Calculated properties

Q: What does RPBE give for the (0001) surface of trigonal HoAl2Si2 (space group P-3m1) (slab: large)?
A: The RPBE E_ad(CH3) is 0.15 eV.

Q: What does DFT (r2SCAN) give for HgO (space group I4/mmm)?
A: The magnetization M is 0.00 μB/atom.

Q: What does G0W0 from r2SCAN (with r2SCAN's spin-orbit coupling added) give for tetragonal MgHgTe2 (space group P-4m2)?
A: The calculated min. direct gap (G0W0, incl. SOC) is 1.46 eV and the calculated E_g,dir − E_g (G0W0+SOC) is 0.00 eV.

Q: What does DFT (r2SCAN) give for the (201) surface of tetragonal Nb3Si2 (space group P4/mbm)?
A: The E_surf is 2.18 J/m2.

Q: What does DFT (r2SCAN) give for Gd2Cu (space group I4/mmm)?
A: The crystallographic density D_x is 8.38 g/cm³, the decomposition energy (negative if stable) is 11 meV atom⁻¹, the E_coh is 4.09 eV/atom and the N(E_F) is 0.66 per eV per atom.

Q: What does r2SCANh give for tetragonal Ag8MgZn15Al8O32 (space group I-4)?
A: The atomic volume is 12.1 Å³/atom.

Task: estimate the DFT (r2SCAN) result for monoclinic V (vanadium metal) (space group C2/m) (without spin polarization).
Answer: formation energy 0.98 eV/atom

Q: What does DFT (r2SCAN) give for a neutral N vacancy in Zr4ON3 (space group Cmmm) (N-rich)?
A: The formation energy is 3.38 eV.

Task: estimate the the study of a defect in HSE06 (with r2SCAN's lattice and size correction) result for Ta_Ti in karrooite (magnesium dititanate).
Answer: E_C − E_D (HSE06) 0.37 eV and deepest defect transition level measured from the nearer of the VBM and CBM (HSE06) 0.37 eV

Task: estimate the DFT (r2SCAN) result for the (113) surface of orthorhombic TaW2 (space group Fmmm).
Answer: E_surf 3.26 J/m2

Task: estimate the r2SCAN+rVV10 result for rhombohedral Bi2SbTe (space group R-3m).
Answer: crystallographic density D_x 8.57 g/cm³, decomposition energy (negative if stable) 84 meV atom⁻¹, E_coh 2.64 eV/atom and N(E_F) 0.73 per eV per atom

Q: What does hybrid DFT (HSE06) give for SrMg2O3 (space group Immm)?
A: The formation energy is -2.72 eV/atom.

Q: What does DFT (r2SCAN) give for the (001) surface of tetragonal Gd2O2Te (gadolinium oxytelluride) (space group I4/mmm)?
A: The E_surf is 0.72 J/m2.

Q: What does r2SCAN+rVV10 give for orthorhombic Sc3As2Se (space group Immm)?
A: The atomic volume is 20.2 Å³/atom.

Q: What does DFT (r2SCAN) give for H_i in monoclinic Zr2Ni7 (space group C2/m)?
A: The H binding energy (one added atom) is 0.33 eV, the change in cell volume induced by one extra hydrogen atom is 1.8 Å^3 and the M_tot(host cell + one H atom) − M_tot(host cell) is 0.00 μ_B.

Task: estimate the r2SCAN+DMFT at 600 K with a fixed double counting result for MnFe3Si4 (space group R3) (double counting: fixed, kelvin: 600).
Answer: DMFT magnetic-ion character of the band-edge states (lesser of the two edge values, 0 if there is no gap or a broad band defines it) 0.00 %

Q: What does DFT (r2SCAN) give for tetragonal CdAl2GeN4 (space group I-42m)?
A: The crystallographic density D_x is 5.25 g/cm³, the decomposition energy (negative if stable) is 59 meV atom⁻¹ and the E_coh is 4.72 eV/atom.

Q: What does r2SCAN+rVV10 give for tetragonal Sr2OF2 (space group P42/mcm)?
A: The formation energy is -3.53 eV/atom.

Task: estimate the r2SCAN+rVV10 result for rhombohedral Sc4Au3Al (space group R-3m).
Answer: crystallographic density D_x 8.61 g/cm³, E_coh 4.76 eV/atom and N(E_F) 0.55 per eV per atom

Task: estimate the DFT (r2SCAN) result for Zr3InN (space group Pm-3m).
Answer: calculated energy band gap 0.00 eV

Task: estimate the DFT (r2SCAN) result for the (111) surface of triclinic HfZr3O8 (space group P1).
Answer: E_surf 1.37 J/m2

Q: What does hybrid DFT (HSE06) give for trigonal hafnium molybdate (space group P-3m1)?
A: The calculated E_g (direct) is 4.97 eV, the crystallographic density D_x is 4.27 g/cm³ and the decomposition energy (negative if stable) is -50 meV atom⁻¹.

Q: What does DFT (r2SCAN) give for cubic SmZrPt6 (space group Fm-3m) (remark: 4f levels left out)?
A: The calculated energy band gap is 0.00 eV.

Task: estimate the r2SCAN+rVV10 result for the (11-20) surface of rhombohedral Y3ZrO6 (space group R-3) (remark: may be polar).
Answer: E_surf 1.23 J/m2

Task: estimate the DFT (r2SCAN) result for monoclinic Al2SiTe (space group C2/m).
Answer: calculated energy band gap 0.44 eV

Task: estimate the hybrid DFT (HSE06) result for orthorhombic Sb2TeS5 (space group Cmcm).
Answer: calculated E_g (direct) 0.86 eV

Task: estimate the DFT (r2SCAN) result for the (100) surface of orthorhombic Hf10Ga3Sb3 (space group Fmm2).
Answer: E_surf 1.71 J/m2

Task: estimate the DFT (r2SCAN) result for MgPd3Ga2 (space group P-3m1).
Answer: elastic shear modulus 36 GPa and Young modulus 98 GPa

Task: estimate the r2SCAN+rVV10 result for the (010) surface of Y2IrGa3 (space group Pmc21).
Answer: E_vac − E_F 3.44 eV

Task: estimate the r2SCAN+rVV10 result for tetragonal Na2HgSiSe4 (space group I-42m).
Answer: calculated energy band gap 1.82 eV

Q: What does r2SCAN+U give for Ni7O8 (space group Fm-3m)?
A: The formation energy is -1.17 eV/atom.

Task: estimate the DFT (r2SCAN) result for hexagonal LaPdCu (space group P-6m2).
Answer: formation energy -0.56 eV/atom